r²SCAN+rVV10 gives one Co atom on a perfect, vacancy-free 1T-PtS2 ML sheet (freestanding) (where it lands) (remark: the spin state depends on the k-mesh) a Hirshfeld magnetic moment of Co of 2.03 μ_B and a spin moment of the whole cell (N↑ − N↓) of 3 μ_B.

r²SCAN+rVV10 predicts that one Co atom on free-standing graphene with a divacancy whose 4 rim atoms each carry one H (at its deepest site) (remark: the spin state depends on the k-mesh) has a Hirshfeld magnetic moment of Co of 0.39 μ_B and a spin moment of the whole cell (N↑ − N↓) of 1 μ_B.

r²SCAN+rVV10 predicts that isolated Co atom on substrate-free 1T-ZrS2 single layer with a cross-layer S vacancy pair on nearest-neighbour top and bottom sites (where it lands) (remark: the spin state depends on the k-mesh) has a Hirshfeld magnetic moment of Co of 0.54 μ_B and a spin moment of the whole cell (N↑ − N↓) of 1 μ_B.